With r²SCAN+rVV10, we obtain for one H2 molecule on free-standing monolayer 1H-MoSe2 with a vacancy of one Mo and three of its Se neighbours (cut from the upper face) (remark: r2SCAN+rVV10 missed its lab check on the few such cases measured; the defect has reconstructed, with an atom moved to another site; one such state, which may not be the lowest) an energy relative to the free gas (dissociated and chemisorbed) of -0.241 eV.

With RPBE-D3(0) on r²SCAN+rVV10 geometries, we obtain for one He atom on free-standing monolayer 1H-MoS2 with a vacancy of one Mo and three of its S neighbours (cut from the upper face) (remark: r2SCAN+rVV10 missed its lab check on the few such cases measured; the defect has reconstructed, with an atom moved to another site; partly strain, at r2SCAN+rVV10's lattice constant) an energy relative to the free gas (at the transition state for passing through) of 2.01 eV and a barrier to pass through the sheet from its physisorption well on the upper side of 2.03 eV.

Calculations on one Ne atom on suspended graphene containing a double vacancy with its 4 rim C atoms replaced by N with rev-vdW-DF2 on r²SCAN+rVV10 geometries (remark: r2SCAN+rVV10 missed its lab check on the few such cases measured; partly strain, at r2SCAN+rVV10's lattice constant) yield an energy relative to the free gas (at the transition state for passing through) of 3.07 eV and a barrier to pass through the sheet from its physisorption well of 3.12 eV.

Calculations on one Ar atom on free-standing graphene with a Stone-Wales defect with r²SCAN+rVV10 (remark: r2SCAN+rVV10 missed its lab check on the few such cases measured; bonds of the sheet break open) yield an energy relative to the free gas (at the transition state for passing through) of 14.22 eV and a barrier to pass through the sheet from its physisorption well of 14.33 eV.

Calculations on one H2 molecule on suspended, defect-free monolayer WS2 in the 1H phase with r²SCAN+rVV10 (remark: r2SCAN+rVV10 missed its lab check on the few such cases measured; the gas bonds to the opening on its way, and may stay there; the molecule splits and forms again on the way) yield an energy relative to the free gas (at the transition state for passing through) of 5.30 eV.